{"compound": "V₃Sb(111) contact on hexagonal MoTe₂(0001)", "method": "r2SCAN+rVV10 with HSE06 band edges", "remark": "this method failed a lab check: a barrier's change between two metals on one substrate", "electron barrier [eV]": 0.543, "hole barrier [eV]": 0.666}
{"compound": "In contact to ZnTe(001)", "method": "r2SCAN with HSE06 band edges", "remark": "this method failed a lab check: a barrier's change between two contacts on one III–V crystal; this method failed a lab check: a barrier's change between two nitrides or other such compounds on Si or Ge", "electron barrier [eV]": 1.04, "hole barrier [eV]": 0.921, "expt.": "In on ZnTe: Schottky barrier for holes 1 eV (film, 1e+18 carriers per cm³, p-type, N-doped, diode ideality factor near 2, capacitance-voltage)"}
{"compound": "Na(110) contact on TlBr(110)", "method": "r2SCAN+rVV10 with HSE06 band edges", "remark": "this method failed a lab check: a barrier's change between two metals on one substrate", "electron barrier [eV]": -0.466, "hole barrier [eV]": 2.32}
{"compound": "Al(001)/YF₃(111) (β-YF3 type)", "method": "r2SCAN+rVV10 with HSE06 band edges", "electron barrier [eV]": 3.36}